Simulation summary

compound & case & method & remark & quadrupole coupling C_Q of ¹⁷O [MHz] \\
\hline
low-density amorphous InGaZnO$_4$ (5.24 g/cm³) & O atom (bonded to 2 Ga and 1 Zn; 2.93 Å from the defect) at an O vacancy holding one H (charge -1; as H on metal; the missing O was bonded to 2 Ga and 2 Zn; nearest metals Ga at 1.8 Å, Zn at 2.5 Å, Ga at 2.9 Å, In at 3.3 Å and Zn at 3.5 Å) & HSE06 on r²SCAN geometries & such values missed their lab check; a learned potential made the glass; it may ionize in a larger cell; metals trap two of the electrons, and in HSE06 such forms are almost never as stable as charge +1; includes a lasting rearrangement of the glass & 5.43 \\